Calculated properties

hybrid DFT (HSE06) run on bixbyite In2O3 in Ia-3, No. 206, vacancy–hydrogen defect pair (V(In)–H(i)), charge -1, spin 1/2, on the In site with 6 O at a mean 2.19 Å, about C1 symmetry, nucleus: In with 6 O at 2.13 to 2.25 Å, 2.25 Å from the atom with the most spin (remark: this charge is never the stable one) finished: quadrupolar coupling constant C_Q of ¹¹⁵In = 167 MHz, EFG asymmetry parameter η = 0.86, Voronoi spin population of the atom = -0.006 electrons, s-projected spin magnetization within the atom's PAW sphere = -0.003 electrons, p contribution to the site's PAW-sphere spin magnetisation = -0.005 electrons, N_d↑ − N_d↓ in the atom's PAW sphere = -0.001 electrons
PBEsol on HSE06 geometries run on monoclinic InGaZnO4 in P2/m, No. 10, tin–zinc defect pair (Sn(In)–Zn(Ga)), Ga and Zn ordered in rows, charge +1, spin 1/2, on the In site with 6 O at a mean 2.19 Å, about Cs symmetry, nucleus: In with 6 O at 2.15 to 2.25 Å, 3.14 Å from the atom with the most spin (remark: not a gapped ground state in this method) finished: quadrupolar coupling constant C_Q of ¹¹⁵In = 186 MHz, Voronoi spin population of the atom = -0.001 electrons